## LiCaScF6 [P-6]
HSE06 hybrid DFT results
atomic volume: 10.8 Å³ per atom

## Sc2CdGa3 [P3m1, No. 156]
HSE06 hybrid DFT results
atomic volume: 18.9 Å³ per atom